Computed values

CdSe (cadmium(II) selenide) (space group P6₃mc, hexagonal) by r2SCAN+rVV10 -> energy of the next band above the CBM at the same k-point, relative to the CBM 0.91 eV, smallest energy separation to the next band among states near the valence band maximum 0.00 eV, effective hole mass mh* along the direction of smallest mass 1.08 m₀, largest principal effective mass of holes 1.24 m₀, absolute VBM offset between spin channels 0.00 eV, splitting between the top two valence bands at the VBM 0.00 eV [experiment: CdSe (wurtzite, P63mc): hole mass = 0.63 m_e (density-of-states, valence band v1)]
strontium molybdenum oxide Sr₂MoO₅ (space group P1, triclinic) by DFT-HSE06 -> computed lowest direct bandgap 3.62 eV, computed fundamental gap including spin–orbit effects 3.49 eV, crystal density 4.39 g cm⁻³, E_hull (compound itself excluded from the hull) 45 meV/atom
manganese niobium oxide MnNb₃O₆ (space group C2/m, monoclinic), (11-1) surface by RPBE -> OH adsorption energy (RPBE) -1.09 eV, OOH adsorption energy (RPBE) 2.95 eV, E_ads(OH) − E_ads(OOH) (RPBE) -4.039 eV
cerium plutonium oxide Ce₆PuO₁₂ (space group R-3, rhombohedral) by DFT-r2SCAN -> magnetic moment 0.42 μ_B/atom
quadruple perovskite SrCu3Fe4O12 (space group Im-3), element: O, hole: whole by r2SCAN, with a whole hole -> σ_abs at the first O K-edge XAS peak (FCH) 0.684 Mb
lithium titanium sulfide LiTi₂S₄ (space group C2/m, monoclinic), (100) surface by DFT-r2SCAN -> E_surf 0.31 J/m^2
Ba-Cu-Zn compound BaCu₂Zn₃ (space group P6/mmm, hexagonal), (10-10) surface by r2SCAN+rVV10 -> electron work function 2.15 eV
(101)-oriented CuAlTeSe surface (space group I2₁2₁2₁, orthorhombic) by HSE06, as a correction to r2SCAN (remark: from the mean of two faces 0.4 eV apart) -> HSE06 E_vac − E_VBM at the most stable surface 5.76 eV, electron affinity (EA) from the HSE06 hybrid functional 3.88 eV
Ni₁₅FeSi₈O₃₂ (space group C2/m, monoclinic) by DFT-HSE06 -> E_form -2.10 eV/atom
MgSi (space group P21/m), interstitial B by DFT-r2SCAN -> relaxation volume Ω_rel of an interstitial boron atom 10.6 Å^3, difference in total cell magnetic moment (with minus without one interstitial B atom) 0.00 μB
MgCdSi₂P₄ (space group I-4, tetragonal), substitutional Ir on the Si site by r2SCAN, against HSE06's band edges -> donor ionisation energy (EC − ED) 0.96 eV, acceptor ionization energy ΔEA from the valence band edge 1.62 eV, energy separation between the deepest defect level and the nearest band edge 0.96 eV, defect luminescence band maximum 0.94 eV, classical capture barrier 1.04 eV
magnesium beryllium telluride MgBe₂Te₃ (space group Cmc2₁, orthorhombic), (110) surface by r2SCAN+rVV10 -> E_surf 0.46 J/m^2